Computed values

## Mg2CdSeS2 (space group Cmc21)
r²SCAN+rVV10 results
shallow-donor binding energy in the hydrogenic effective-mass approximation: 70.4 meV
orbit radius of a donor electron in the hydrogenic model: 14.1 angstrom
static dielectric constant for point-charge screening: 7.3

## ordered CdSe0.5S0.5 (space group Pna21)
r²SCAN results
shallow-donor binding energy in the hydrogenic effective-mass approximation: 21.1 meV
orbit radius of a donor electron in the hydrogenic model: 36.2 angstrom
static dielectric constant for point-charge screening: 9.4

## Cu2SiTe3 (space group Cc)
r²SCAN+rVV10 results
shallow-donor binding energy in the hydrogenic effective-mass approximation: 16.7 meV
orbit radius of a donor electron in the hydrogenic model: 27.5 angstrom
static dielectric constant for point-charge screening: 15.6

## ZnCd2Te3 (space group Cc)
r²SCAN+rVV10 results
shallow-donor binding energy in the hydrogenic effective-mass approximation: 12.3 meV
orbit radius of a donor electron in the hydrogenic model: 55.3 angstrom
static dielectric constant for point-charge screening: 10.5

## ScCuS2 (space group P3m1)
r²SCAN results
shallow-donor binding energy in the hydrogenic effective-mass approximation: 49.1 meV
orbit radius of a donor electron in the hydrogenic model: 8.1 angstrom
static dielectric constant for point-charge screening: 17.6

## Zn2Cd2TeSe3 (space group C2)
r²SCAN results
shallow-donor binding energy in the hydrogenic effective-mass approximation: 14.2 meV
orbit radius of a donor electron in the hydrogenic model: 49.0 angstrom
static dielectric constant for point-charge screening: 10.3

## Nb2Ba4O9 (space group P63/m)
r²SCAN results
shallow-donor binding energy in the hydrogenic effective-mass approximation: 110.1 meV
orbit radius of a donor electron in the hydrogenic model: 4.1 angstrom
static dielectric constant for point-charge screening: 17.6

## GaZn2AgS4 (space group I-42m)
r²SCAN results
shallow-donor binding energy in the hydrogenic effective-mass approximation: 35.6 meV
orbit radius of a donor electron in the hydrogenic model: 22.8 angstrom
static dielectric constant for point-charge screening: 8.8

## ordered Mg0.5Zn0.5Te (space group P-4m2)
r²SCAN+rVV10 results
shallow-donor binding energy in the hydrogenic effective-mass approximation: 30.8 meV
orbit radius of a donor electron in the hydrogenic model: 26.6 angstrom
static dielectric constant for point-charge screening: 8.8

## chalcopyrite AgGaS2 (space group I-42d)
r²SCAN results
shallow-donor binding energy in the hydrogenic effective-mass approximation: 32.2 meV
orbit radius of a donor electron in the hydrogenic model: 24.7 angstrom
static dielectric constant for point-charge screening: 9.0

## rubidium metaborate (RbBO2) (space group R-3c)
r²SCAN results
shallow-donor binding energy in the hydrogenic effective-mass approximation: 363.45 meV
orbit radius of a donor electron in the hydrogenic model: 4.0 angstrom
static dielectric constant for point-charge screening: 5.7

## HgMg2Se3 (space group Cmc21)
r²SCAN results
shallow-donor binding energy in the hydrogenic effective-mass approximation: 31.0 meV
orbit radius of a donor electron in the hydrogenic model: 23.5 angstrom
static dielectric constant for point-charge screening: 10.0